DFT results

## zinc selenide (ZnSe), Ge_Zn, defects of charge +2 at 1 × 10²⁰ cm⁻³, no scattering by free electrons or holes
PBEsol (partly with r²SCAN force constants) + T-matrix and Boltzmann transport results
remark: the same calculation in r2SCAN missed its lab check on dopants that give free carriers; the defect's scattering is probably a little low; the change in the bonds probably reaches beyond the atoms calculated
200 K lattice thermal conductivity: 23.1 W/m-K
400 K lattice thermal conductivity: 11.3 W/m-K
600 K lattice thermal conductivity: 7.14 W/m-K